Computed values

r2SCAN+rVV10//rev-vdW-DF2 gives cyclo[CH2CHCHCHCHCH] adsorbed on Al-terminated γ-TiAl(110) (remark: the same calculation in rev-vdW-DF2 missed its lab check; the slab's lower magnetic state isn't used) a formation energy (against CH4(g) and H2(g)) of 7.03 eV.
scalar-relativistic PBE0 gives an isolated neutral Y–W atom pair (lowest electronic state found, relative to the separate atoms) (remark: not checked against measurements; lacks spin-orbit coupling, which matters here) an interaction energy (1.1 Å apart) of 138.4 eV, an interaction energy (1.2 Å apart) of 86.68 eV, an interaction energy (1.3 Å apart) of 53.99 eV, an interaction energy (1.4 Å apart) of 32.88 eV, an interaction energy (1.5 Å apart) of 19.43 eV and an interaction energy (1.6 Å apart) of 10.99 eV.
HSE06 on r2SCAN geometries predicts that a Zn atom (bonded to 5 O at 1.97 to 2.27 Å) in low-density amorphous InGaZnO4 (5.24 g/cm³) (defect-free, quenched sample 2) (remark: such values missed their lab check; a learned potential made the glass) has a quadrupole coupling C_Q of ⁶⁷Zn of 34.7 MHz.
PBEsol on HSE06 geometries predicts that the mean line of the regular Ge atoms inside the Ge in a stack of N-incorporated GeO2 on Ge(001) (remark: one small model of the interface) has a standard deviation over atoms of the initial-state Ge 2p shift of 0.05 eV.
ωB97M-V//ωB97X-D3(BJ) predicts that gaseous NiCl2(SMe2) (name: dichloro(dimethyl sulfide)nickel) has a ground-state spin multiplicity of 3.
r2SCAN on r2SCAN+rVV10 geometries predicts that a C atom (bonded to 3 H and C) of intact adsorbed BuSH on O(2×1)/Mo(110) with threefold-hollow adsorption at θ_O = 0.5 (coverage 0.89 per nm²) (remark: at best metastable, as a reacted form is lower; the hole is probably overscreened in this small cell) has a Bader charge of C (with the core hole, counting its charge) of -1.11 e and an adsorbate's gain of Bader electrons with the core hole (which overstates the charge transfer) of 0.30.
PBE0-D4//rev-vdW-DF2 predicts that the sublimation 1/3 Al3(OMe)3Cl6(s) → AlCCl2H3O(g) (molecular crystal, space group P21/c, 4 formula units per primitive cell) (remark: the same calculation in rev-vdW-DF2 missed its lab check on differences between like compounds) has a static sublimation energy (no vibrations) of 204.3 kJ/mol and a sublimation enthalpy at 298 K of 197.9 kJ/mol.
scalar-relativistic r2SCAN predicts that an isolated neutral Ca–Au atom pair (lowest electronic state found, spin-unrestricted) has an expectation value of S² (0.3 Å apart) of 0.75, an expectation value of S² (0.35 Å apart) of 0.75, an expectation value of S² (0.4 Å apart) of 0.75, an expectation value of S² (0.45 Å apart) of 0.76, an expectation value of S² (0.5 Å apart) of 3.76 and an expectation value of S² (0.6 Å apart) of 3.75.
r2SCAN+rVV10 gives the reaction Al-O + H2O → Al-OH + H-O of one molecule with one Al-O bond in a-HfAl2O5 (at one 1.75 Å bond picked as typical, with the attacked Al bonded to 4 O, and the leaving O to 1 Al and 2 Hf at angles of 96° and 126° to the bond, at the transition state) (remark: a learned potential made the glass; other bonds change too; the attacked bond doesn't fully break) a Bader charge of the attacked Al of 2.51 e, a Bader charge of the leaving O of -1.40 e, a Bader charge of the molecule's O of -1.39 e and a Bader charge of the transferred H of 0.64 e.
binary-encounter-Bethe (BEB) theory on Hartree-Fock orbitals with an ωB97M-V threshold gives gaseous IrO2I (name: iododioxoiridium) (remark: not checked against measurements; Hartree-Fock's electronic state may differ from DFT's) a total electron-impact ionization cross section at 70 eV of 11.1 Å², a total electron-impact ionization cross section at 100 eV of 10.9 Å², a total electron-impact ionization cross section at 200 eV of 8.91 Å², a total electron-impact ionization cross section at 500 eV of 5.38 Å² and a total electron-impact ionization cross section at 1000 eV of 3.31 Å².
DFT (r2SCAN) gives a Ga atom (bonded to 4 O at 1.83 to 1.88 Å) in amorphous indium gallium zinc oxide with an atomic ratio of In:Ga:Zn = 3:1:2 (defect-free, quenched sample 4) (remark: such values missed their lab check; a learned potential made the glass) a quadrupole coupling C_Q of ⁷¹Ga of 15.3 MHz and a field-gradient asymmetry η of 0.36.
harmonic transition-state theory on optB88-vdW//rev-vdW-DF2 gives the reaction Al(EtCp)Cl2* → Al(EtCp)Cl* + Cl* on Al/Ir-terminated IrAl(110) (remark: the same calculation in rev-vdW-DF2 missed its lab check on barriers) a log10 of the forward rate constant in s⁻¹ (200 °C) of 8.2, a log10 of the forward rate constant in s⁻¹ (300 °C) of 9.0, a log10 of the forward rate constant in s⁻¹ (400 °C) of 9.6, a log10 of the backward rate constant in s⁻¹ (300 °C, per site at unit coverages) of 9.0 and a log10 of the reaction probability per collision from the gas (300 °C) of 0.0.
hybrid DFT (HSE06) predicts that BaSn3 [P6_3/mmc] (r2SCAN structure) has a ballistic conductance per area (across the (0001) plane) of 0.646 ×10¹⁵ S/m², a ballistic conductance per area (across the (10-10) plane) of 0.188 ×10¹⁵ S/m², a ballistic conductance per area (across the (11-20) plane) of 0.191 ×10¹⁵ S/m² and a ballistic conductance per area (across the (10-11) plane) of 0.512 ×10¹⁵ S/m².
scalar-relativistic PBE0 predicts that an isolated neutral Ne–Mn atom pair (lowest electronic state found, spin-unrestricted) (remark: unlike r2SCAN's) has a net number of unpaired spins (0.3 Å apart) of 1 and a net number of unpaired spins (1.3 Å apart) of 5.
DFT (r2SCAN) predicts that polar orthorhombic (Pca21) Hf0.5Zr0.5O2 with Sn on 18.8% of the cation sites (stress-free, one quasi-random Hf13Zr13Sn6O64 cell) (remark: not checked against measurements) has a mean optical permittivity of 4.77.
r2SCAN+rVV10//rev-vdW-DF2 predicts that the elementary step CH2C(CH2)OH* + * → CH2C(CH2)O* + H* on Cu(111) (remark: the same calculation in rev-vdW-DF2 missed its lab check) has an activation barrier from the adsorbed reactant of 0.88 eV.
DFT (PBEsol) predicts that P42/nmc ZrO2 containing 12.5 cation% Ta and compensating cation vacancies on 3.12% of the cation sites (stress-free, one quasi-random Zr27Ta4O64 cell) (remark: the same calculation in r2SCAN+rVV10 missed its lab check) has an energy relative to the polar Pca21 phase of 21.6 meV per formula unit.
PBEsol (partly with r2SCAN force constants) + T-matrix and Boltzmann transport predicts that P_N in wurtzite aluminium nitride [P6_3mc] (charge +1, 1 unpaired electron, no free-carrier scattering, 1e20 defects/cm³, averaged over directions) (remark: the same calculation in r2SCAN missed its lab check on dopants that give free carriers; the defect's scattering is probably a little low; leaves out scattering by the defect's spin or reorientation; sensitive to a small gap between the defect's levels) has a lattice thermal conductivity at 200 K of 118 W/(m K), a lattice thermal conductivity at 400 K of 77.7 W/(m K) and a lattice thermal conductivity at 600 K of 59.1 W/(m K).
harmonic transition-state theory on optB88-vdW//rev-vdW-DF2 predicts that the reaction N2H4* → 2 NH2* on Ru(0001) precovered with 11.8 O per nm² (1.02 nm² cell) (remark: the same calculation in rev-vdW-DF2 missed its lab check on clean surfaces' barriers; the layer rearranges into a higher form than its reference, and a lower one may exist) has a log10 of the forward rate constant in s⁻¹ (200 °C) of 3.5, a log10 of the forward rate constant in s⁻¹ (300 °C) of 5.1, a log10 of the forward rate constant in s⁻¹ (400 °C) of 6.2 and a log10 of the backward rate constant in s⁻¹ (300 °C, per site at unit coverages) of -1.2.
r2SCAN+rVV10//rev-vdW-DF2 predicts that the reaction BH2N(CH3)2* → N(CH3)2* + BH2* on W(110) (remark: the same calculation in rev-vdW-DF2 missed its lab check; the barrier may be too low, as DFT didn't follow the whole path) has an activation barrier from the adsorbed reactant of 1.18 eV and an energy of the transition state relative to the gas-phase reactant of -1.95 eV.
DD-PBE0 on HSE06 geometries predicts that N_i in B4 zinc monoxide (charge +2, spin 1/2, about Cs symmetry) (remark: this charge is never the stable one) has a net spin on all the N atoms of 0.66 electrons, a net spin on all the O atoms of 0.32 electrons and a net spin on all the Zn atoms of 0.03 electrons.
rev-vdW-DF2//r2SCAN+rVV10 predicts that the reaction [C4H9O3P]H* + Hf(NMe2)4 → [C4H9O3P]Hf(NMe2)3* + HNMe2 (Hf(NMe2)4 = tetrakis(dimethylamido)hafnium) at a full inhibitor layer of butylphosphonic acid (bound by BuPO3H2 + OH* → PC4H10O3* + H2O; 3.3 per nm²), less one molecule per cell, on amorphous HfO2 with 6.7 OH/nm² (1.19 nm² cell) (remark: not checked against measurements; from a constrained structure, not a true saddle; one patch of a glass that a learned potential made; the top may be a constrained point on the way into the layer; the true top may be higher) has a transition-state energy (relative to the separated reactants) of -0.29 eV and an activation barrier (from the adsorbed state) of 0.57 eV.
r2SCAN+rVV10 predicts that the etch step (*Ge)(*GeH)(*Si)SiF + HF(g) + H2O(g) → (*Ge)(*Si)SiF2 + *GeH2 + H2O(g) (HF breaking the Si-Ge dimer bond, with H2O as the proton's relay) on (100)-(2×1) Si0.5Ge0.5 with one H on each dimer atom (at a site where one Si atom starts bonded to F at 1.61, Si at 2.36, Ge at 2.39, Ge at 2.45 Å, 1.22 nm² cell) (remark: one random arrangement of the alloy; the saddle covers only a later part of the step) has a lower bound on the transition state's imaginary frequency of 311 cm-1.
r2SCAN+rVV10 predicts that 2-atom Ti nucleus on H-terminated Si(111) (1 H per top Si) (lowest form found, including any reaction with the surface) (remark: it reacts with the surface, and a lower structure may well be missing) has a shortest Ti-Ti distance within the cluster of 2.55 Å, a shortest distance to a surface H atom of 1.81 Å, a net Hirshfeld spin moment on the cluster of 0.0 μB and an adhesion energy against the free cluster frozen in this shape (positive if bound) of 5.54 eV.